{"compound": "the reaction W(C6H6)* → W* + C6H6* on Si-terminated tetragonal WSi2(112)", "method": "r²SCAN+rVV10//rev-vdW-DF2", "remark": "the same calculation in rev-vdW-DF2 missed its lab check; only an estimate, as no saddle converged", "activation energy (E_a) relative to the adsorbed reactant state [eV]": 2.57}
{"compound": "polar o-phase of HfO₂ (Pca2₁)", "system": "(111)-oriented film under 0% epitaxial (biaxial) strain, coherent polarization switching through the tetragonal phase", "method": "r²SCAN+rVV10", "remark": "not checked against measurements", "transition-state energy for polarization switching, relative to the initial polar state [meV per formula unit]": 86.2, "spontaneous polarization P_s (half the switched charge along c) [μC cm⁻²]": 53.9, "OOP spontaneous polarization [μC cm⁻²]": 31.5}
{"compound": "clean C54 TiSi₂(001) surface", "system": "surface Ti atom (bonded to H and 8 Si, and to C and Al of the adsorbate; 0.1 Å above the adsorbate-free surface's top heavy atom) beside intact adsorbed AlEt3, adsorbed at a surface density of 0.64 × 10¹⁴ per cm²", "method": "r²SCAN ΔSCF on r²SCAN+rVV10 geometries", "remark": "its lab check passed, but had no case like this; the thin slab distorts; the surface is metastable, as it has a lower form; its calibration, in a metal, may not carry over", "Ti 2p3/2 BE (vs. E_F, one-point calibration to experiment) [eV]": 454.07}
{"compound": "(22-41)[1-100] symmetric tilt grain boundary in AlB2-type TiB2", "method": "r2SCAN meta-GGA", "r_max of interstitial sites (site centre to nearest nucleus) [Å]": 1.92}
{"compound": "Mo₃Al", "space_group": "Pm3̄n", "method": "PBEsol on rescaled r²SCAN geometries", "remark": "not checked against measurements", "bulk ballistic conductance per unit area along [12̄1] at 300 K [×10¹⁵ S/m²]": 0.506}
{"compound": "slab model of the monoclinic ZrO₂ (100) surface (P21/c, free-standing, 6 cation layers)", "system": "surface loading of 3 H₂O for every 28 Å² of each face", "method": "r²SCAN+rVV10", "remark": "the same calculation in HSE06 missed its lab check; some molecules are loosely bound and turn easily; sensitive to the arrangement of H; the k-mesh can miss a band edge", "E_vac − E_VBM(bulk) averaged over both surfaces [eV]": 6.54}
{"compound": "dissociation of Mo(NH₃)F* into MoF* and NH₃* on Mo/N-terminated β-Mo₂N(001)", "method": "optB88-vdW//rev-vdW-DF2", "remark": "this method puts whole depositions too far uphill; the program warned about an electronic state", "reaction energy for separately adsorbed reactants and products [eV]": -0.39}
{"compound": "wurtzite AlN with Mg on 8.33% of the cation sites and Zr on 8.33% of the cation sites", "system": "(0001) film at +1% biaxial strain, one quasi-random Al40Mg4Zr4N48 cell", "method": "DFT (PBEsol)", "remark": "not checked against measurements", "lattice parameter a [Å]": 3.214, "c-axis length [Å]": 4.964}
{"compound": "Ge(100)-(2×1), with one OH and one H on each dimer, and every OH on the same side of the row", "system": "B atom (in BCl2; bonded to 2 Cl, and to O of the surface) of the adsorbed product of the step O-H* + BCl3 → O-BCl2* + HCl, coverage 0.78 per nm²", "method": "r²SCAN on r²SCAN+rVV10 geometries", "remark": "the product may have lower forms; less sure, as electrons probably drifted into a level that the hole pulls down", "Bader charge on core-ionised B, counting the hole's positive charge [e]": 1.16, "Bader electrons gained by the adsorbate upon core-hole creation (overestimates the charge transfer)": 0.64}
{"compound": "gaseous WO2(OEt)2⁻", "system": "doublet, anion of: diethoxodioxotungsten", "method": "ωB97X-D3(BJ)", "lowest Hirshfeld spin population on one ethoxo ligand": 0.08, "highest Hirshfeld spin population on one ethoxo ligand": 0.09}
{"compound": "4H-silicon carbide", "system": "O_{C}–V_{Si}, 4H polytype, charge +1, spin 3/2, on the hexagonal site of C and the quasi-cubic site of Si, about Cs symmetry, nucleus: Si with 4 C at 1.84 to 1.89 Å, 1.84 Å from the atom with the most spin, mean of 3 alike", "method": "HSE06 hybrid DFT", "remark": "a state with opposed spins is lower; not HSE06's ground state; the isotropic part lacks core polarization", "weakest principal silicon-29 hyperfine coupling [MHz]": 11.1, "intermediate-magnitude principal value of the ²⁹Si hyperfine tensor [MHz]": 11.2, "silicon-29 hyperfine interaction along the principal axis of strongest coupling [MHz]": 11.5}
{"compound": "a-SiCN:H (39 at.% H, Si₃₆N₂₂C₂₈H₅₄)", "system": "reaction Si-CH3 + H2S → Si-SH + CH4 of one molecule with one Si-CH3 bond, a single 1.88 Å bond, picked for its low TS energy, between the attacked Si (bound to 1 N, 3 C) and the leaving C (bound to 3 H, 1 Si, angles to the bond 106°, 112°, 116°)", "method": "r²SCAN+rVV10", "remark": "not checked against measurements; the glass is a bond-switching model", "ΔE(free molecule + empty glass → pre-reaction complex) [eV]": -0.40}
{"compound": "SiCl₂I* dissociation to SiCl₂* + I* over the hexagonal MoSi₂(101̄1) surface with Si termination", "method": "rev-vdW-DF2", "remark": "this method missed its lab check; the surface itself rearranges", "activation energy (E_a) relative to the adsorbed reactant state [eV]": 0.11}
{"compound": "single aluminum adatom on Al(111) under a 1.5% biaxial tensile strain", "method": "transition-state theory on r²SCAN+rVV10", "remark": "not checked against measurements; only a scale, as the barrier is under 3 kT", "jump rate per path along the easiest diffusion direction at 25 °C [s⁻¹]": 4.4e+11, "jump rate per path along the easiest diffusion direction at 100 °C [s⁻¹]": 6.8e+11, "jump rate per path along the easiest diffusion direction at 250 °C [s⁻¹]": 1.1e+12, "jump rate per path along the easiest diffusion direction at 400 °C [s⁻¹]": 1.4e+12}
{"compound": "CH₂CH₂I/Ni(111) adsorption system", "method": "RPBE//rev-vdW-DF2", "remark": "the same calculation in rev-vdW-DF2 missed its lab check; some starts fell apart, so it may be short-lived", "energy of formation from CH₄(g), HI(g) and H₂(g) [eV]": 2.51}
{"compound": "Si-substituted wurtzite Al₀.₆₇Sc₀.₃₃N (cation-site fraction 6.25%) with compensating cation vacancies (cation-site fraction 2.08%)", "system": "no applied stress, one SQS realization with cell contents Al₂₈Sc₁₆Si₃N₄₈, uniformly poled (one domain)", "method": "DFT-LDA", "remark": "not checked against measurements", "elastic stiffness C11 [GPa]": 301, "elastic stiffness C12 [GPa]": 150, "elastic stiffness C13 [GPa]": 130, "elastic stiffness C33 [GPa]": 183, "elastic stiffness C44 [GPa]": 92}